Computed values

[DFT-HSE06] GeSi₂O₆ (C2/c): calculated band gap E_g = 6.85 eV
[r2SCANh] Ca₇PdGa₁₆Se₁₆S₁₆ (P2): calculated band gap E_g = 1.99 eV